Calculated properties

[r2SCAN+U] Ca12Ti11H2O33 (space group P1): density = 3.77 g/cm3, decomposition energy (negative if stable) = 36 meV/atom
[DFT-r2SCAN] perrhenic anhydride (space group P2_12_12_1): density = 6.08 g/cm3, decomposition energy (negative if stable) = -68 meV/atom, atomization energy per atom = 5.53 eV/atom; vs lab value: density 6.1 g/cm³ (298 K), cohesive energy 5.2299 eV per atom (rhombic, 0 K)
[DFT-r2SCAN] barium platinum germanide (BaPtGe) (space group P-6m2): density = 8.44 g/cm3, atomization energy per atom = 4.72 eV/atom, density of states at the Fermi level = 0.891 per eV per atom
[r2SCAN+rVV10] disodium acetylide (space group Immm): density = 1.21 g/cm3, decomposition energy (negative if stable) = 24 meV/atom, atomization energy per atom = 4.40 eV/atom, density of states at the Fermi level = 0.30 per eV per atom; vs lab value: NaC (I41/acd): density 1.6 g/cm³ (X-ray)
[DFT-r2SCAN] nickel copper germanide (Ni2Cu49Ge6) (space group R-3): density = 9.10 g/cm3, decomposition energy (negative if stable) = 14 meV/atom, atomization energy per atom = 3.92 eV/atom, density of states at the Fermi level = 0.30 per eV per atom
[r2SCAN+rVV10] cesium magnesium zinc arsenide (Cs10Mg7Zn3As10) (space group P-4m2): density = 4.62 g/cm3, decomposition energy (negative if stable) = 7 meV/atom, atomization energy per atom = 2.64 eV/atom
[DFT-r2SCAN] Ni9Zn2Ga6Al intermetallic (space group R-3): density = 8.63 g/cm3, decomposition energy (negative if stable) = 19 meV/atom, atomization energy per atom = 4.01 eV/atom, density of states at the Fermi level = 0.44 per eV per atom
[r2SCAN+rVV10] KLi3Si4O10 (space group C2/m): density = 2.41 g/cm3, decomposition energy (negative if stable) = 13 meV/atom, atomization energy per atom = 5.81 eV/atom
[r2SCAN+rVV10] NaLi7Zn4Ge4Se8S8 (space group P1): density = 3.60 g/cm3, decomposition energy (negative if stable) = 15 meV/atom, atomization energy per atom = 3.50 eV/atom
[DFT-r2SCAN] TiNbN2 (space group P4/nmm): density = 6.91 g/cm3, decomposition energy (negative if stable) = 117 meV/atom, atomization energy per atom = 6.70 eV/atom, density of states at the Fermi level = 0.43 per eV per atom
[r2SCAN+rVV10] cesium sodium aluminum arsenide (Cs2NaAlAs2) (space group Ibam): density = 4.25 g/cm3, decomposition energy (negative if stable) = -66 meV/atom, atomization energy per atom = 2.85 eV/atom
[DFT-r2SCAN] Na8Ba3SrMg4(PO4)8 (space group P-1): density = 3.82 g/cm3, decomposition energy (negative if stable) = 2 meV/atom, atomization energy per atom = 5.33 eV/atom
[DFT-r2SCAN] SrCaBiTaO6 (space group P2_1): density = 7.14 g/cm3, decomposition energy (negative if stable) = 52 meV/atom, atomization energy per atom = 5.89 eV/atom
[DFT-r2SCAN] La2NiRuGe2 (space group P-4m2): density = 7.49 g/cm3, decomposition energy (negative if stable) = 66 meV/atom, atomization energy per atom = 5.12 eV/atom, density of states at the Fermi level = 0.44 per eV per atom
[DFT-r2SCAN] tantalum niobium carbide (TaNbC2) (space group R-3m): density = 11.06 g/cm3, decomposition energy (negative if stable) = 18 meV/atom, atomization energy per atom = 8.07 eV/atom, density of states at the Fermi level = 0.33 per eV per atom
[DFT-r2SCAN] tantalum nitride (Ta4N5) (space group I4/m): density = 13.12 g/cm3, decomposition energy (negative if stable) = 50 meV/atom, atomization energy per atom = 7.43 eV/atom, density of states at the Fermi level = 0.16 per eV per atom
[DFT-r2SCAN] RbB4CN3 (space group Cmcm): density = 2.35 g/cm3, decomposition energy (negative if stable) = 1 meV/atom, atomization energy per atom = 6.29 eV/atom
[DFT-r2SCAN] Na4BeGaGe4O12(OH) (space group P1): density = 3.29 g/cm3, decomposition energy (negative if stable) = 25 meV/atom, atomization energy per atom = 4.69 eV/atom
[DFT-r2SCAN] NiRhP6 (space group C2/m): density = 4.64 g/cm3, decomposition energy (negative if stable) = 27 meV/atom, atomization energy per atom = 4.27 eV/atom, density of states at the Fermi level = 0.39 per eV per atom
[DFT-r2SCAN] Y2Zn3 intermetallic (space group Cmcm): density = 5.80 g/cm3, decomposition energy (negative if stable) = 25 meV/atom, atomization energy per atom = 2.93 eV/atom, density of states at the Fermi level = 0.68 per eV per atom
[DFT-r2SCAN] BaTa2O6 (space group P4/mmm): density = 7.77 g/cm3, decomposition energy (negative if stable) = 56 meV/atom, atomization energy per atom = 7.12 eV/atom; vs lab value: BaTa2O6 (hexagonal, P6/mmm): density 7.65 g/cm³ (experimental density)
[DFT-r2SCAN] pyroxene-type BiGaO3: density = 7.79 g/cm3, decomposition energy (negative if stable) = 16 meV/atom, atomization energy per atom = 4.41 eV/atom
[DFT-r2SCAN] nickel germanide (Ni3Ge2) (space group P-6m2): density = 8.37 g/cm3, decomposition energy (negative if stable) = 48 meV/atom, atomization energy per atom = 4.57 eV/atom, density of states at the Fermi level = 0.43 per eV per atom
[r2SCAN+rVV10] V2O5 (space group Pnma): density = 3.49 g/cm3, atomization energy per atom = 5.91 eV/atom; vs lab value: V2O5 (orthorhombic, Pmmn): cohesive energy 3802 kJ/mol (atomization energy at 0 K); V2O5 (rhombic, Pmmn): density 3.357 g/cm³ (291 K)
[r2SCAN+rVV10] carbon dioxide (space group Cmce): density = 1.81 g/cm3, decomposition energy (negative if stable) = 9 meV/atom, atomization energy per atom = 5.84 eV/atom; vs lab value: CO2 (solid, Pa-3): density 1.56 g/cm³ (solid)
[r2SCAN+rVV10] zinc tin sulfide (Zn5SnS6) (space group C2/m): density = 4.31 g/cm3, decomposition energy (negative if stable) = 29 meV/atom, atomization energy per atom = 3.40 eV/atom
[DFT-PBEsol] silver antimonide (Ag3Sb) (space group P6_3/mmc): density = 9.92 g/cm3, decomposition energy (negative if stable) = 18 meV/atom, density of states at the Fermi level = 0.28 per eV per atom; vs lab value: Ag3Sb (dyscrasite): density 9.74 g/cm³
[r2SCAN+rVV10] Li6ZnGeSi2Te2Se8 (space group P2_1): density = 3.88 g/cm3, decomposition energy (negative if stable) = 34 meV/atom, atomization energy per atom = 3.47 eV/atom
[DFT-r2SCAN] MnGa2 intermetallic (space group P-1): density = 7.12 g/cm3, decomposition energy (negative if stable) = 84 meV/atom, atomization energy per atom = 3.07 eV/atom, density of states at the Fermi level = 0.46 per eV per atom
[r2SCAN+rVV10] InSb2Se3S3 (space group P-31m): density = 5.17 g/cm3, decomposition energy (negative if stable) = 95 meV/atom, atomization energy per atom = 3.14 eV/atom, density of states at the Fermi level = 0.45 per eV per atom
[SCAN] Sr4Ru7P8 (space group P42/mmc): density = 6.09 g/cm3, density of states at the Fermi level = 0.41 per eV per atom
[DFT-r2SCAN] tungsten copper silicide (W8CuSi15) (space group P4mm): density = 10.08 g/cm3, atomization energy per atom = 5.98 eV/atom, density of states at the Fermi level = 0.262 per eV per atom